First-principles data

Q: What does r2SCAN on HSE06 geometries give for the Si-vacancy pair (Si(Al)–v(Al)) in α-Al2O3 (R-3c) (charge -1, spin 1/2, about C1 symmetry, nucleus: Al with 6 O at 1.86 to 1.94 Å, 1.89 Å from the atom with the most spin)?
A: The e²qQ/h of ²⁷Al is -3.28 MHz and the net unpaired spin inside the atomic Voronoi polyhedron is -0.006 electrons.

Q: What does DD-PBE0 on HSE06 geometries give for an Al self-interstitial in wurtzite AlN (P63mc) (charge 0, spin 1/2, about Cs symmetry, nucleus: Al with 4 N at 1.89 to 2.12 Å and 1 Al at 2.48 Å, 3.0 Å from the atom with the most spin, mean of 2 alike)?
A: The e²qQ/h of ²⁷Al is 12.3 MHz and the net unpaired spin inside the atomic Voronoi polyhedron is 0.077 electrons.